Relaxed structures from a DFT study of interstitial La at the perfect screw dislocation in Si (Fd-3m)

They can include metastable forms and reference structures, such as a clean host or a free molecule. Learned potentials proposed many of the starting structures, and made any amorphous part.

The defect in the dipole's cell (LaSi576, charge +3), relaxed in r2SCAN:
577
Lattice="20.3435 -18.8596 1.9249 19.8426 18.8596 -1.9245 0 0 15.3992" pbc="T T T"
Si 28.881 9.816 -0.865
Si 13.278 8.95 -0.708
Si 26.645 9.078 -0.672
Si 13.27 6.596 -0.63
Si 26.645 6.725 -0.648
Si 15.502 9.739 -0.569
Si 15.512 12.09 -0.564
Si 24.402 13.017 -0.561
Si 17.755 5.86 -0.458
Si 24.432 5.924 -0.469
Si 19.965 9.029 -0.491
Si 22.182 9.842 -0.513
Si 22.184 12.202 -0.487
Si 17.723 12.911 -0.475
Si 19.969 6.671 -0.428
Si 17.715 15.268 -0.371
Si 17.776 3.505 -0.304
Si 24.465 3.567 -0.313
Si 19.922 16.091 -0.331
Si 22.247 2.758 -0.249
Si 30.929 3.888 -0.174
Si 19.868 18.444 -0.102
Si 15.728 0.35 -0.02
Si 22.291 0.402 -0.036
Si 34.539 3.439 0.016
Si 13.565 -0.462 0.051
Si 26.651 -0.386 0.052
Si 5.601 0.447 0.062
Si 28.767 0.542 0.26
Si 5.49 2.789 0.335
Si 24.645 -3.512 0.4
Si 13.497 -2.821 0.368
Si 26.872 -2.715 0.54
Si 7.719 3.509 0.595
Si 11.297 -6.024 0.741
Si 11.31 -3.705 0.655
Si 7.707 5.882 0.692
Si 29.138 -6.681 0.821
Si 9.921 6.645 1.043
Si 9.921 9.008 0.957
Si 9.045 -6.68 1.088
Si 31.355 -5.92 1.144
Si 29.976 6.745 1.089
Si 29.986 9.095 1.066
Si 31.339 -3.545 1.21
Si 12.155 9.751 1.172
Si 12.201 2.669 1.346
Si 14.403 5.83 1.34
Si 27.728 6.033 1.3
Si 25.528 9.861 1.285
Si 25.535 12.226 1.319
Si 14.381 12.892 1.327
Si 33.582 -2.854 1.382
Si 6.759 -2.648 1.377
Si 16.625 6.622 1.442
Si 16.625 8.976 1.373
Si 23.305 9.066 1.399
Si 18.84 9.789 1.43
Si 18.84 12.146 1.449
Si 4.545 -3.479 1.491
Si 14.418 3.473 1.497
Si 27.674 3.712 1.479
Si 21.092 5.895 1.506
Si 23.307 6.706 1.455
Si 21.055 12.958 1.455
Si 10.284 -0.551 1.601
Si 33.542 -0.51 1.571
Si 18.902 2.72 1.65
Si 21.107 3.536 1.648
Si 21.038 15.313 1.572
La 31.222 1.839 1.721
Si 25.511 2.794 1.672
Si 35.739 0.336 1.783
Si 23.327 -0.398 1.948
Si 12.402 0.347 1.885
Si 2.208 0.412 1.869
Si 18.982 0.369 1.919
Si 25.49 0.428 1.895
Si 16.776 -0.443 1.961
Si 6.681 -0.328 2.011
Si 35.585 2.683 2.016
Si 19.202 -16.138 2.109
Si 21.398 -15.313 2.161
Si 21.273 -3.556 2.215
Si 16.826 -2.798 2.193
Si 21.347 -12.958 2.315
Si 19.078 -6.718 2.341
Si 14.613 -3.598 2.297
Si 23.484 -2.741 2.266
Si 4.371 3.574 2.262
Si 14.621 -13.077 2.435
Si 16.854 -12.256 2.354
Si 23.563 -12.153 2.395
Si 16.855 -9.889 2.424
Si 23.562 -9.795 2.434
Si 19.08 -9.079 2.379
Si 14.624 -5.954 2.432
Si 21.298 -5.912 2.352
Si 25.786 -6.636 2.509
Si 10.149 -2.768 2.519
Si 25.781 -8.991 2.572
Si 28.032 -3.508 2.578
Si 8.818 2.868 2.64
Si 12.393 -9.093 2.658
Si 12.406 -6.743 2.654
Si 28.023 -5.876 2.692
Si 28.723 0.541 2.933
Si 8.714 0.566 2.922
Si 11.055 5.841 3.034
Si 31.089 5.918 2.996
Si 28.844 9.918 2.997
Si 32.504 -6.757 3.071
Si 7.92 -5.842 3.061
Si 13.274 8.984 3.144
Si 7.938 -3.479 3.158
Si 30.25 -2.797 3.171
Si 11.061 3.476 3.18
Si 13.278 6.622 3.224
Si 26.631 9.111 3.209
Si 34.721 -3.61 3.331
Si 26.619 6.755 3.26
Si 15.501 9.761 3.272
Si 22.183 9.833 3.334
Si 15.501 12.117 3.272
Si 24.402 13.003 3.276
Si 28.698 2.873 3.426
Si 17.752 5.849 3.39
Si 24.405 5.943 3.394
Si 19.967 6.663 3.419
Si 19.966 9.021 3.356
Si 22.185 12.191 3.359
Si 17.718 12.923 3.371
Si 36.931 -2.802 3.476
Si 3.4 -2.72 3.464
Si 15.559 2.686 3.477
Si 17.773 3.493 3.542
Si 17.704 15.281 3.472
Si 19.914 16.096 3.516
Si 22.188 2.757 3.609
Si 24.373 3.586 3.554
Si 36.894 -0.446 3.685
Si 32.612 0.141 3.707
Si 3.253 -0.379 3.787
Si 26.704 -0.376 3.787
Si 15.602 0.344 3.838
Si 39.096 0.373 3.764
Si 19.852 18.448 3.764
Si 13.377 -0.464 3.933
Si 20.091 -0.42 3.873
Si 5.413 0.44 3.876
Si 22.277 0.404 3.861
Si 17.99 -15.364 4.011
Si 22.512 -16.097 4.064
Si 17.943 -3.587 4.132
Si 20.154 -2.774 4.113
Si 30.408 -0.592 4.107
Si 34.554 3.44 4.067
Si 30.796 3.795 4.053
Si 20.21 -12.198 4.248
Si 13.485 -2.807 4.215
Si 5.487 2.797 4.183
Si 17.986 -13.011 4.252
Si 24.686 -12.933 4.321
Si 20.208 -9.838 4.302
Si 22.432 -9.032 4.346
Si 15.741 -6.749 4.341
Si 22.43 -6.671 4.299
Si 17.96 -5.946 4.262
Si 24.626 -3.504 4.25
Si 15.733 -9.115 4.371
Si 24.653 -5.866 4.395
Si 26.852 -2.701 4.378
Si 13.497 -12.294 4.459
Si 26.907 -12.152 4.497
Si 13.508 -9.922 4.524
Si 26.907 -9.799 4.511
Si 11.252 -3.519 4.468
Si 7.666 3.684 4.48
Si 11.254 -5.889 4.576
Si 32.549 2.33 4.573
Si 7.668 6.001 4.557
Si 29.144 -6.695 4.678
Si 29.135 -9.053 4.756
Si 9.926 9.015 4.808
Si 9.918 6.658 4.888
Si 29.945 6.84 4.893
Si 29.961 9.161 4.881
Si 9.022 -6.6 4.95
Si 31.396 -6.033 4.986
Si 31.419 -3.713 5.046
Si 12.155 9.759 5.048
Si 25.507 9.894 5.147
Si 6.772 -2.688 5.197
Si 12.213 2.64 5.223
Si 14.404 5.819 5.186
Si 27.753 5.942 5.15
Si 16.626 8.977 5.212
Si 25.516 12.246 5.181
Si 14.395 12.86 5.202
Si 4.554 -3.499 5.327
Si 33.635 -2.898 5.286
Si 16.626 6.619 5.288
Si 23.29 6.714 5.318
Si 23.296 9.073 5.258
Si 18.844 9.789 5.275
Si 18.846 12.148 5.29
Si 21.062 12.962 5.299
Si 8.696 0.531 5.439
Si 14.429 3.457 5.351
Si 27.588 3.563 5.367
Si 21.08 5.899 5.362
Si 21.049 15.32 5.411
Si 18.889 2.722 5.508
Si 25.421 2.783 5.51
Si 21.089 3.543 5.517
Si 33.735 -0.562 5.607
Si 6.576 -0.365 5.714
Si 35.864 0.345 5.664
Si 18.963 0.369 5.749
Si 25.649 0.44 5.736
Si 16.775 -0.446 5.765
Si 23.436 -0.392 5.793
Si 2.21 0.411 5.762
Si 19.138 -16.135 5.921
Si 12.299 0.318 5.88
Si 21.359 -15.322 5.985
Si 16.819 -2.797 6.034
Si 35.705 2.695 5.957
Si 14.609 -3.599 6.14
Si 21.279 -3.548 6.07
Si 23.494 -2.735 6.127
Si 4.364 3.574 6.101
Si 21.346 -12.966 6.157
Si 16.855 -12.251 6.216
Si 23.566 -12.161 6.241
Si 19.082 -9.074 6.23
Si 19.081 -6.713 6.194
Si 21.302 -5.905 6.204
Si 14.626 -13.062 6.328
Si 16.858 -9.884 6.278
Si 23.56 -9.804 6.281
Si 14.624 -5.954 6.269
Si 8.828 2.752 6.347
Si 25.787 -9.02 6.415
Si 25.785 -6.657 6.353
Si 28.018 -3.504 6.407
Si 12.384 -9.079 6.473
Si 12.398 -6.723 6.45
Si 28.011 -5.874 6.536
Si 10.159 -2.879 6.514
Si 30.843 3.756 6.508
Si 30.383 -0.542 6.619
Si 10.264 -0.574 6.783
Si 31.068 6.064 6.765
Si 7.898 -5.826 6.941
Si 30.27 -2.862 6.882
Si 11.038 5.834 6.876
Si 28.853 9.885 6.864
Si 32.505 -6.748 6.967
Si 7.906 -3.469 7.05
Si 11.03 3.468 7.002
Si 13.28 8.948 6.99
Si 26.628 9.107 7.038
Si 13.273 6.594 7.069
Si 26.617 6.757 7.07
Si 15.507 9.73 7.125
Si 15.521 12.078 7.125
Si 24.401 13.019 7.143
Si 34.747 -3.658 7.213
Si 28.779 2.837 7.249
Si 17.755 5.861 7.244
Si 24.41 5.936 7.241
Si 19.964 9.03 7.211
Si 22.181 9.844 7.191
Si 22.183 12.204 7.215
Si 17.729 12.906 7.22
Si 36.942 -2.812 7.34
Si 3.42 -2.721 7.303
Si 15.573 2.694 7.34
Si 19.968 6.672 7.277
Si 17.726 15.262 7.319
Si 32.44 0.382 7.358
Si 17.779 3.507 7.404
Si 24.381 3.582 7.435
Si 19.931 16.086 7.363
Si 22.192 2.759 7.473
Si 36.914 -0.459 7.579
Si 3.388 -0.377 7.641
Si 39.096 0.369 7.637
Si 19.886 18.439 7.587
Si 20.074 -0.416 7.705
Si 15.731 0.352 7.681
Si 22.277 0.403 7.675
Si 13.567 -0.459 7.751
Si 26.677 -0.362 7.752
Si 5.606 0.444 7.756
Si 22.498 -16.094 7.897
Si 18.068 -15.355 7.906
Si 34.516 3.481 7.92
Si 17.938 -3.574 7.979
Si 20.149 -2.768 7.961
Si 28.798 0.564 7.994
Si 5.496 2.788 8.022
Si 18.013 -13.002 8.103
Si 20.227 -12.189 8.093
Si 20.217 -9.832 8.15
Si 22.435 -6.67 8.147
Si 17.96 -5.932 8.111
Si 24.646 -3.509 8.101
Si 13.499 -2.817 8.067
Si 32.266 2.693 8.05
Si 24.687 -12.932 8.176
Si 15.743 -9.087 8.219
Si 22.438 -9.028 8.192
Si 15.74 -6.729 8.19
Si 24.658 -5.868 8.24
Si 26.868 -2.697 8.24
Si 13.498 -12.216 8.311
Si 7.723 3.508 8.287
Si 26.902 -12.133 8.392
Si 13.512 -9.855 8.367
Si 26.905 -9.784 8.385
Si 11.296 -6.015 8.442
Si 11.311 -3.697 8.356
Si 7.707 5.88 8.389
Si 29.145 -6.681 8.521
Si 29.141 -9.044 8.605
Si 9.921 6.643 8.741
Si 9.921 9.005 8.655
Si 29.997 9.101 8.741
Si 9.032 -6.63 8.806
Si 31.361 -5.916 8.842
Si 29.984 6.758 8.759
Si 31.368 -3.541 8.91
Si 12.156 9.746 8.87
Si 12.2 2.669 9.047
Si 14.403 5.829 9.041
Si 27.739 6.042 8.985
Si 25.523 9.869 9
Si 25.531 12.233 9.029
Si 14.394 12.858 9.02
Si 33.611 -2.84 9.098
Si 6.759 -2.649 9.083
Si 27.707 3.725 9.14
Si 16.625 6.621 9.144
Si 16.625 8.974 9.073
Si 23.301 9.071 9.108
Si 18.84 9.788 9.132
Si 18.841 12.145 9.149
Si 4.544 -3.478 9.192
Si 14.417 3.473 9.2
Si 21.09 5.897 9.215
Si 23.303 6.713 9.169
Si 21.054 12.958 9.157
Si 10.283 -0.548 9.303
Si 33.534 -0.495 9.281
Si 25.54 2.802 9.345
Si 21.038 15.313 9.273
Si 18.898 2.723 9.369
Si 21.101 3.54 9.381
Si 35.747 0.338 9.486
Si 23.343 -0.387 9.648
Si 12.402 0.347 9.586
Si 2.223 0.41 9.561
Si 18.982 0.372 9.626
Si 25.508 0.435 9.594
Si 16.777 -0.441 9.664
Si 6.68 -0.328 9.712
Si 35.749 2.696 9.736
Si 19.219 -16.135 9.783
Si 21.411 -15.31 9.841
Si 21.279 -3.548 9.914
Si 16.827 -2.795 9.895
Si 21.352 -12.955 10.009
Si 19.086 -6.707 10.04
Si 14.615 -3.594 9.997
Si 23.49 -2.732 9.965
Si 4.386 3.574 9.95
Si 16.881 -12.227 10.053
Si 23.567 -12.15 10.091
Si 16.87 -9.867 10.122
Si 23.564 -9.792 10.131
Si 19.092 -9.065 10.077
Si 14.627 -5.949 10.13
Si 21.304 -5.903 10.051
Si 14.657 -13.027 10.154
Si 25.79 -6.633 10.206
Si 10.148 -2.765 10.222
Si 25.783 -8.988 10.269
Si 28.045 -3.503 10.268
Si 8.813 2.869 10.339
Si 12.404 -9.082 10.354
Si 12.409 -6.735 10.351
Si 28.027 -5.872 10.388
Si 31.205 3.479 10.361
Si 28.816 0.574 10.515
Si 31.167 5.846 10.548
Si 8.712 0.566 10.624
Si 11.053 5.84 10.734
Si 28.868 9.877 10.702
Si 32.507 -6.763 10.767
Si 7.916 -5.831 10.786
Si 13.272 8.982 10.844
Si 7.936 -3.469 10.873
Si 30.265 -2.791 10.86
Si 28.961 2.866 10.914
Si 11.056 3.476 10.879
Si 13.275 6.621 10.924
Si 26.643 9.099 10.91
Si 34.75 -3.658 11.007
Si 26.641 6.742 10.956
Si 15.501 9.753 10.975
Si 22.179 9.835 11.041
Si 15.504 12.106 10.975
Si 24.399 13.005 10.985
Si 17.75 5.851 11.095
Si 24.426 5.937 11.094
Si 19.965 6.665 11.125
Si 19.963 9.023 11.061
Si 22.182 12.194 11.064
Si 17.718 12.918 11.073
Si 36.948 -2.817 11.169
Si 3.399 -2.72 11.167
Si 15.555 2.686 11.183
Si 17.707 15.275 11.174
Si 19.914 16.095 11.221
Si 32.614 0.215 11.327
Si 22.241 2.762 11.321
Si 17.767 3.495 11.253
Si 24.448 3.581 11.263
Si 36.932 -0.461 11.358
Si 26.794 -0.342 11.449
Si 3.253 -0.379 11.489
Si 15.6 0.344 11.541
Si 39.127 0.367 11.453
Si 19.855 18.446 11.468
Si 13.376 -0.466 11.634
Si 20.104 -0.412 11.575
Si 5.413 0.439 11.579
Si 22.294 0.408 11.563
Si 22.533 -16.098 11.744
Si 18.102 -15.346 11.714
Si 30.445 -0.56 11.725
Si 34.741 3.482 11.725
Si 17.95 -3.577 11.832
Si 20.162 -2.766 11.813
Si 18.016 -12.994 11.949
Si 20.233 -12.183 11.946
Si 24.643 -3.493 11.943
Si 13.485 -2.809 11.916
Si 32.655 2.485 11.921
Si 5.482 2.796 11.885
Si 24.689 -12.933 12.017
Si 20.221 -9.825 12.001
Si 22.443 -9.021 12.044
Si 15.752 -6.733 12.04
Si 22.439 -6.662 11.996
Si 17.97 -5.934 11.962
Si 13.54 -12.243 12.144
Si 15.755 -9.091 12.07
Si 24.662 -5.856 12.091
Si 26.864 -2.674 12.056
Si 26.909 -12.153 12.195
Si 13.534 -9.889 12.223
Si 26.906 -9.8 12.208
Si 11.251 -3.522 12.168
Si 7.662 3.683 12.181
Si 11.257 -5.893 12.276
Si 7.665 6 12.257
Si 29.142 -6.7 12.373
Si 29.134 -9.056 12.453
Si 30.01 6.664 12.521
Si 9.923 9.014 12.508
Si 30.006 9.031 12.548
Si 9.916 6.658 12.588
Si 9.034 -6.628 12.656
Si 31.394 -6.044 12.682
Si 31.411 -3.726 12.731
Si 12.153 9.757 12.749
Si 27.796 5.899 12.828
Si 25.516 9.882 12.846
Si 33.648 -2.969 12.944
Si 6.769 -2.685 12.907
Si 12.205 2.639 12.923
Si 14.4 5.819 12.887
Si 16.622 8.979 12.919
Si 25.521 12.236 12.881
Si 14.393 12.852 12.903
Si 4.551 -3.498 13.033
Si 27.858 3.526 12.952
Si 16.621 6.621 12.992
Si 23.303 6.707 13.015
Si 23.302 9.067 12.957
Si 18.839 9.791 12.979
Si 18.842 12.149 12.995
Si 21.058 12.964 13.003
Si 33.803 -0.654 13.113
Si 8.693 0.531 13.142
Si 14.42 3.456 13.052
Si 21.089 5.897 13.061
Si 21.045 15.322 13.117
Si 18.903 2.722 13.208
Si 25.616 2.789 13.176
Si 21.112 3.541 13.214
Si 35.901 0.318 13.332
Si 6.572 -0.363 13.421
Si 18.967 0.369 13.448
Si 25.702 0.438 13.396
Si 16.777 -0.446 13.466
Si 23.472 -0.379 13.486
Si 2.211 0.41 13.467
Si 19.232 -16.137 13.607
Si 12.295 0.316 13.58
Si 35.863 2.678 13.589
Si 21.423 -15.317 13.68
Si 16.82 -2.797 13.734
Si 14.609 -3.602 13.841
Si 21.293 -3.537 13.768
Si 23.51 -2.724 13.82
Si 4.367 3.574 13.812
Si 21.359 -12.962 13.858
Si 16.889 -12.222 13.911
Si 23.574 -12.157 13.942
Si 19.099 -9.059 13.931
Si 19.092 -6.7 13.894
Si 21.313 -5.895 13.903
Si 14.672 -13.037 14.007
Si 16.877 -9.861 13.978
Si 23.564 -9.801 13.981
Si 14.625 -5.957 13.97
Si 25.789 -9.02 14.114
Si 12.398 -6.73 14.15
Si 25.784 -6.659 14.051
Si 28.006 -3.511 14.088
Si 8.822 2.752 14.05
Si 12.394 -9.086 14.167
Si 28.009 -5.879 14.231
Si 10.159 -2.883 14.214
Si 30.355 -0.583 14.25
Si 32.575 2.524 14.332
Si 10.261 -0.578 14.482
Si 31.101 6.042 14.473
Si 7.906 -5.844 14.639
Si 30.254 -2.888 14.572
Si 11.036 5.835 14.577
Si 32.501 -6.75 14.667
Si 7.909 -3.481 14.75
Si 11.025 3.469 14.703
Si 34.743 -3.667 14.904
Si 32.529 0.184 14.857
Si 36.938 -2.82 15.042
Si 3.415 -2.719 15.008
Si 15.57 2.692 15.035
Si 28.815 2.851 15.02
Si 36.909 -0.468 15.272
Si 3.381 -0.375 15.349
Si 39.089 0.368 15.339
Si 20.083 -0.414 15.4
Si 22.505 -16.095 15.615
Si 18.177 -15.346 15.574
Si 17.941 -3.573 15.678
Si 20.154 -2.767 15.658
Si 18.023 -12.999 15.801
Si 20.235 -12.184 15.795
Si 22.437 -6.668 15.847
Si 17.962 -5.931 15.811
Si 24.687 -12.931 15.88
Si 20.222 -9.828 15.852
Si 15.746 -9.086 15.92
Si 22.442 -9.026 15.894
Si 15.742 -6.728 15.892
Si 24.659 -5.871 15.94
Si 13.52 -12.214 15.994
Si 26.901 -12.133 16.095
Si 13.514 -9.853 16.067
Si 26.904 -9.784 16.086
Si 29.138 -9.044 16.306
